First-principles data

Compound  Space group  Functional  Theoretical band gap Eg [eV]
Tl₂Cu₂SnTe₄ (thallium copper tin telluride)  Fmm2, orthorhombic  HSE06  0.83
Sc₂Zr₂Co₂In₅ intermetallic  P2/m, monoclinic  r2SCAN  0.00
wurtzite lanthanum mononitride  -  r2SCAN  1.44
Ga₂GeS  I-42d, tetragonal  HSE06  1.65